Calculated properties

compound, space group, system, measured, method, remark, result
IrRh₆In, P4/mmm, "+3% uniaxial strain along [001], other dimensions held", -, rev-vdW-DF2, -, DOS within ~0.2 eV of EF 0.961 states/eV per atom
Sr₂GeO₂Te₂, C2/m, -, -, HSE06, -, average volume per atom 23 A^3/atom
CdFe3N4, Pc, -, -, MACE-MPA-0 (machine-learned potential), -, lowest Γ-point phonon frequency excluding acoustic modes (imaginary reported as negative) 61.64 1/cm
In₆O₃N₂, C2/m, -, -, PBEsol, -, average volume per atom 15 A^3/atom
Ce₂CuRuSi₂, P4̄m2, -, -, TASK, -, DOS within ~0.2 eV of EF 1.236 states/eV per atom; spin polarization around the Fermi energy 58.35 %; largest atomic spin magnetic moment 0.959 μB
Ge₄H₁₁NO₂Te, Pmn2₁, -, -, HSE06+D3(BJ), -, calculated electronic band gap 3.7 eV
KNbO₃, Pm3̄m, -0.5% uniaxial strain along [001], -, HISS, -, calculated electronic band gap 3.5 eV
La₃SiN, Cmcm, -, -, r2SCAN, doubtful: it includes the strain energy of another functional's geometry, heat of formation -0.9 eV atom⁻¹
Al₃CoNi, P3m1, -, -, HSE06, without LO-TO splitting, ω_max(Γ) 379 1/cm
NiAg2Cu2Al5, Cm, -, -, r2SCAN+rVV10, -, DOS within ~0.2 eV of EF 0.229 states/eV per atom
tetragonal CaTiO₃ perovskite, -, -1.5% uniaxial strain along [001], unstrained CaTiO3 (Pnma): band gap = 3.49 eV, vdW-DF3-opt1, -, calculated electronic band gap 2.3 eV
YScAl₄N₆, Pm, +2.4% uniaxial strain along [001], -, HSEsol, -, calculated direct band gap 2.398 eV
CuGa₂PS₂, I4̄m2, -, -, TM, -, electron effective mass m* 0.16 mₑ
ordered Mg₀.₅Cd₀.₅Te, Amm2, +2% uniaxial strain along [010], -, HSE06, -, "calculated direct band gap 2.133 eV; median of the energy distribution of optical transitions 5.558 eV; strain-induced change in total energy 0.937 meV/atom; σ (uniaxial, tension positive) 0.465 GPa"
Fe₃CoSi₄, R3, +1.2% biaxial strain in the (0001) plane, -, MACE-MPA-0 (machine-learned potential), -, average volume per atom 11 A^3/atom
La₂CdPtO₆, R3̄, -, -, evGW@r2SCAN, "doubtful: differences from other cells or methods may come from unequal k-meshes, smearings or other settings", calculated direct band gap 4.085 eV